{"compound": "Ir(111)-(2×2)-O (θ = 1/4, fcc sites)", "system": "C atom (bonded to 2 H and 2 C) of intact adsorbed EtCOOH, coverage = 0.98/nm2", "method": "PBEsol ΔSCF on r2SCAN+rVV10 geometries", "remark": "not checked against measurements; at best metastable, as a reacted form is lower; the hole is probably overscreened in this small cell", "core-level C 1s binding-energy shift (relative to C bonded to 2 H and 2 C in gaseous EtCOOH, after adding the adsorbate-free surface's work function) [eV]": -0.36}